Computed values

At the HSE06 level, a substitutional Zn impurity at the Sn site (ZnSn) in rutile SnO₂ (charge -1, spin 1/2, about Cs symmetry, nucleus: Sn with 6 O at 1.99 to 2.16 Å, 2.16 Å from the atom with the most spin) shows an integrated spin magnetization in the atom's Voronoi volume of -0.006 electrons, an atomic s spin population ρs (PAW sphere) of -0.003 electrons, a PAW-sphere p spin population of the atom of -0.007 electrons, a d-projected spin magnetization within the atom's PAW sphere of -0.002 electrons and a f component of the site's PAW-sphere spin magnetisation of 0.001 electrons.
According to RPBE on rescaled r2SCAN geometries, a free-standing 0.65 nm thick (11-20) film of hexagonal MoP (space group P6̄m2) (4-atomic-layer slab, ordered N adsorption on the top side at a coverage of 5.6 × 10¹⁴ atoms/cm²) (remark: this method missed its lab check on elements' work functions) has a work function Φ averaged over both faces of 4.73 eV.